Task: estimate the HSE06 on r2SCAN geometries result for a Ga atom (bonded to 4 O; 3.69 Å from the defect) at an O vacancy holding two H (charge 0; as two H on metals; the missing O was bonded to 2 In and 1 Zn; nearest metals In at 2.1 Å, In at 2.5 Å, Zn at 2.5 Å, Zn at 2.6 Å and Zn at 3.7 Å) in amorphous InGaZnO4 of low density (4.75 g/cm³) (remark: such values missed their lab check; a learned potential made the glass).
Answer: C_Q (e²qQ/h) of ⁷¹Ga 10.4 MHz

Q: What does r²SCAN give for a Ga atom (bonded to 4 O; 1.72 Å from the defect) at an O vacancy (charge +2; the missing O was bonded to 1 In and 2 Ga; nearest metals Ga at 1.7 Å, Ga at 2.1 Å, In at 2.8 Å, Zn at 3.0 Å and Ga at 3.4 Å) in a-InGaZnO (In:Ga:Zn = 1:4:1) (remark: such values missed their lab check; a learned potential made the glass)?
A: The C_Q (e²qQ/h) of ⁷¹Ga is -15.5 MHz and the EFG asymmetry parameter η is 0.63.

Task: estimate the r²SCAN result for a Ga atom (bonded to 4 O; 3.76 Å from the defect) at interstitial H (charge -1; as a hydroxyl; nearest metals Ga at 2.4 Å, Zn at 2.7 Å, Ga at 2.8 Å, Zn at 2.8 Å and Zn at 3.0 Å) in amorphous In-Ga-Zn oxide (In:Ga:Zn = 3:1:1) (remark: such values missed their lab check; a learned potential made the glass; it may ionize in a larger cell; metals trap two of the electrons, and in HSE06 such forms are almost never as stable as charge +1; includes a lasting rearrangement of the glass).
Answer: C_Q (e²qQ/h) of ⁷¹Ga 20.0 MHz and EFG asymmetry parameter η 0.49

Task: estimate the LAK on r2SCAN geometries result for a Ga atom (bonded to 4 O; 3.12 Å from the defect) at interstitial H (charge +1; as a hydroxyl; nearest metals Ga at 2.4 Å, Zn at 2.5 Å, Zn at 2.5 Å, Zn at 2.6 Å and Zn at 2.8 Å) in amorphous gallium-zinc oxide (1:2 Ga:Zn) (remark: such values missed their lab check; a learned potential made the glass; includes a lasting rearrangement of the glass).
Answer: C_Q (e²qQ/h) of ⁷¹Ga 13.1 MHz

Task: estimate the HSE06 on r2SCAN geometries result for a Ga atom (bonded to 5 O at 1.85 to 2.06 Å) in a-InGaZnO (In:Ga:Zn = 3:1:2) (quenched, defect-free, sample ID 7) (remark: such values missed their lab check; a learned potential made the glass).
Answer: C_Q (e²qQ/h) of ⁷¹Ga -11.8 MHz

Q: What does LAK on r2SCAN geometries give for a Ga atom (bonded to 5 O; 2.49 Å from the defect) at interstitial H (charge +1; as a hydroxyl; nearest metals Ga at 2.5 Å, Ga at 2.6 Å, In at 2.7 Å, In at 2.8 Å and In at 2.9 Å) in amorphous indium-gallium oxide (2:1 In:Ga) (remark: such values missed their lab check; a learned potential made the glass)?
A: The C_Q (e²qQ/h) of ⁷¹Ga is 10.4 MHz.

Q: What does LAK on r2SCAN geometries give for a Ga atom (bonded to 5 O at 1.84 to 2.12 Å) in a-InGaZnO (In:Ga:Zn = 2:1:2) (quenched, defect-free, sample ID 1) (remark: such values missed their lab check; a learned potential made the glass)?
A: The C_Q (e²qQ/h) of ⁷¹Ga is 18.4 MHz.

Q: What does HSE06 on r2SCAN geometries give for a Ga atom (bonded to 4 O; 3.68 Å from the defect) at interstitial H (charge -1; as H on metal; nearest metals Zn at 1.7 Å, Zn at 1.8 Å, Zn at 2.6 Å, Zn at 3.3 Å and Zn at 3.3 Å) in amorphous gallium-zinc oxide (1:5 Ga:Zn) (remark: such values missed their lab check; a learned potential made the glass; usually not the lowest form at this charge; the sign means little, as η is near 1)?
A: The C_Q (e²qQ/h) of ⁷¹Ga is -15.6 MHz.

Q: What does LAK on r2SCAN geometries give for a Ga atom (bonded to 4 O; 2.80 Å from the defect) at interstitial H (charge -1; as H on metal; nearest metals In at 1.8 Å, In at 1.9 Å, Ga at 2.8 Å, In at 3.4 Å and Ga at 3.5 Å) in amorphous In-Ga-Zn oxide (In:Ga:Zn = 2:1:1) (remark: such values missed their lab check; a learned potential made the glass; usually not the lowest form at this charge)?
A: The C_Q (e²qQ/h) of ⁷¹Ga is 18.2 MHz.

Task: estimate the LAK on r2SCAN geometries result for a Ga atom (with a share of the trapped electrons; neighbours O at 1.84, 1.89 and 1.97 Å; nearest metal In at 2.71 Å; 2.24 Å from the defect) at an O vacancy holding one H (charge -1; as H on metal; the missing O was bonded to 2 In and 2 Ga; nearest metals Ga at 1.8 Å, Ga at 2.2 Å, In at 2.3 Å, In at 2.3 Å and Ga at 3.4 Å) in amorphous In-Ga-Zn oxide (In:Ga:Zn = 4:1:1) (remark: such values missed their lab check; a learned potential made the glass; the structure isn't a minimum in HSE06; it may ionize in a larger cell; metals trap two of the electrons, and in HSE06 such forms are almost never as stable as charge +1).
Answer: C_Q (e²qQ/h) of ⁷¹Ga -27.0 MHz and EFG asymmetry parameter η 0.65

Task: estimate the r2SCAN with semicore states result for a Ga atom (bonded to 4 O at 1.80 to 1.86 Å) (the higher in coupling of 2 such) in a-InGaZnO (In:Ga:Zn = 2:2:1) (quenched, defect-free, sample ID 2) (remark: such values missed their lab check; a learned potential made the glass).
Answer: C_Q (e²qQ/h) of ⁷¹Ga 21.3 MHz

Q: What does HSE06 on r2SCAN geometries give for a Ga atom (bonded to 4 O at 1.82 to 1.90 Å) in a-InGaZnO (In:Ga:Zn = 4:2:3) (quenched, defect-free, sample ID 4) (remark: such values missed their lab check; a learned potential made the glass)?
A: The C_Q (e²qQ/h) of ⁷¹Ga is 17.8 MHz.

Task: estimate the LAK on r2SCAN geometries result for a Ga atom (bonded to 4 O at 1.83 to 1.86 Å) in a-InGaZnO (In:Ga:Zn = 1:1:2) (quenched, defect-free, sample ID 5) (remark: such values missed their lab check; a learned potential made the glass).
Answer: C_Q (e²qQ/h) of ⁷¹Ga 7.9 MHz

Task: estimate the r2SCAN with semicore states result for a Ga atom (bonded to 5 O at 1.87 to 1.98 Å) (the lower in coupling of 2 such) in amorphous Ga2O3 (defect-free, quenched sample 4) (remark: such values missed their lab check; a learned potential made the glass; the sign means little, as η is near 1).
Answer: C_Q (e²qQ/h) of ⁷¹Ga -11.2 MHz

Q: What does LAK on r2SCAN geometries give for a Ga atom (bonded to 4 O; 2.98 Å from the defect) at an O vacancy holding two H (charge +2; as one H on metal and a hydroxyl; the missing O was bonded to 2 Ga and 1 Zn; nearest metals Ga at 1.9 Å, Ga at 2.0 Å, Zn at 2.9 Å, Ga at 3.3 Å and Ga at 3.3 Å) in amorphous In-Ga-Zn oxide (In:Ga:Zn = 1:3:2) (remark: such values missed their lab check; a learned potential made the glass)?
A: The C_Q (e²qQ/h) of ⁷¹Ga is -13.5 MHz.

Task: estimate the HSE06 on r2SCAN geometries result for a Ga atom (with a share of the trapped electrons; neighbours O at 1.84, 1.96 and 2.08 Å; nearest metal Zn at 2.41 Å; 2.56 Å from the defect) at interstitial H (charge -1; as a hydroxyl; nearest metals Zn at 2.2 Å, Zn at 2.4 Å, Zn at 2.4 Å, Ga at 2.6 Å and In at 2.9 Å) in a-InGaZnO (In:Ga:Zn = 1:1:4) (remark: such values missed their lab check; a learned potential made the glass; it may ionize in a larger cell; metals trap two of the electrons, and in HSE06 such forms are almost never as stable as charge +1).
Answer: C_Q (e²qQ/h) of ⁷¹Ga -37.8 MHz and EFG asymmetry parameter η 0.54

Task: estimate the HSE06 on r2SCAN geometries result for a Ga atom (with a share of the trapped electrons; neighbours O at 1.85, 1.94 and 1.97 Å; nearest metal Ga at 2.58 Å; 1.32 Å from the defect) at an O vacancy (charge 0; the missing O was bonded to 2 Ga and 1 Zn; nearest metals Ga at 1.3 Å, Ga at 1.3 Å, Zn at 3.0 Å, Zn at 3.0 Å and Zn at 3.5 Å) in a-InGaZnO (In:Ga:Zn = 1:3:6) (remark: such values missed their lab check; a learned potential made the glass; includes a lasting rearrangement of the glass; the sign means little, as η is near 1).
Answer: C_Q (e²qQ/h) of ⁷¹Ga 22.7 MHz and EFG asymmetry parameter η 1

Q: What does r²SCAN give for a Ga atom (bonded to 5 O; 3.43 Å from the defect) at interstitial H (charge -1; as H on metal; nearest metals Ga at 1.6 Å, Zn at 2.1 Å, Ga at 2.7 Å, Ga at 3.1 Å and Ga at 3.2 Å) in a-InGaZnO (In:Ga:Zn = 1:2:1) (remark: such values missed their lab check; a learned potential made the glass; usually not the lowest form at this charge; includes a lasting rearrangement of the glass)?
A: The C_Q (e²qQ/h) of ⁷¹Ga is -20.1 MHz and the EFG asymmetry parameter η is 0.09.

Task: estimate the LAK on r2SCAN geometries result for a Ga atom (bonded to 4 O at 1.78 to 1.89 Å) in amorphous indium-gallium oxide (1:5 In:Ga) (quenched, defect-free, sample ID 2) (remark: such values missed their lab check; a learned potential made the glass).
Answer: C_Q (e²qQ/h) of ⁷¹Ga 12.9 MHz

Task: estimate the LAK on r2SCAN geometries result for a Ga atom (bonded to 4 O at 1.82 to 1.88 Å) (the higher in coupling of 2 such) in amorphous indium-gallium oxide (1:1 In:Ga) (quenched, defect-free, sample ID 3) (remark: such values missed their lab check; a learned potential made the glass).
Answer: C_Q (e²qQ/h) of ⁷¹Ga 7.6 MHz

Q: What does HSE06 on r2SCAN geometries give for a Ga atom (neighbours O at 1.86, 1.86 and 1.87 Å; H at 1.59 Å; nearest metal In at 3.06 Å; 1.59 Å from the defect) at an O vacancy holding one H (charge -1; as H on metal; the missing O was bonded to 1 In, 1 Ga and 1 Zn; nearest metals Ga at 1.6 Å, In at 2.2 Å, Zn at 2.9 Å, In at 3.3 Å and In at 3.5 Å) in a-InGaZnO (In:Ga:Zn = 5:1:6) (remark: such values missed their lab check; a learned potential made the glass; it may ionize in a larger cell; metals trap two of the electrons, and in HSE06 such forms are almost never as stable as charge +1)?
A: The C_Q (e²qQ/h) of ⁷¹Ga is -15.6 MHz and the EFG asymmetry parameter η is 0.62.

Q: What does HSE06 on r2SCAN geometries give for a Ga atom (bonded to 5 O; 2.52 Å from the defect) at an O vacancy (charge +2; the missing O was bonded to 3 Ga; nearest metals Ga at 2.4 Å, Ga at 2.5 Å, Ga at 2.6 Å, Ga at 2.8 Å and Zn at 3.0 Å) in amorphous gallium-zinc oxide (2:1 Ga:Zn) (remark: such values missed their lab check; a learned potential made the glass; includes a lasting rearrangement of the glass)?
A: The C_Q (e²qQ/h) of ⁷¹Ga is 25.6 MHz.

Q: What does r²SCAN give for a Ga atom (bonded to 4 O; 3.63 Å from the defect) at interstitial H (charge -1; as H on metal; nearest metals Ga at 1.6 Å, Zn at 1.7 Å, Ga at 2.5 Å, Ga at 3.0 Å and In at 3.0 Å) in a-InGaZnO (In:Ga:Zn = 2:3:1) (remark: such values missed their lab check; a learned potential made the glass; usually not the lowest form at this charge; includes a lasting rearrangement of the glass)?
A: The C_Q (e²qQ/h) of ⁷¹Ga is -13.3 MHz and the EFG asymmetry parameter η is 0.83.

Task: estimate the HSE06 on r2SCAN geometries result for a Ga atom (bonded to 4 O at 1.80 to 1.98 Å) in amorphous gallium-zinc oxide (5:1 Ga:Zn) (quenched, defect-free, sample ID 2) (remark: such values missed their lab check; a learned potential made the glass; the sign means little, as η is near 1).
Answer: C_Q (e²qQ/h) of ⁷¹Ga 25.4 MHz